DFT results

Compound, Space group, Case, Theory, Result
alpha-As2Te3, C2/m, interstitial Zn, DD-RSH-CAM, "shortest Zn–As separation, defect charge +2 2.49 Å; shortest Zn–As separation, defect charge 0 2.47 Å"
zinc-blende InAs, F-43m, Zn on In's site, DD-RSH-CAM, "shortest Zn–As separation, defect charge -1 2.49 Å; zinc displacement from the lattice site in the -1 charge state 0.03 Å"